Simulation summary

Task: estimate the r²SCAN ΔSCF on r²SCAN+rVV10 geometries result for a C atom (in C2H5; bonded to 2 H and C, and to Si of the surface) of reacted AlEt3 (split into C4H10Al (on O) and C2H5 (on Si)) on amorphous SiO2 with a surface Si-CH3 density of 4.1 nm⁻² (adsorption density 0.69 nm⁻²) (remark: its lab check passed, but had no case like this; one small patch, and a learned potential made the glass; other products may be lower).
Answer: core-level C 1s binding energy (from the vacuum level of the adsorbate-free surface, calibrated to one measured line) 289.41 eV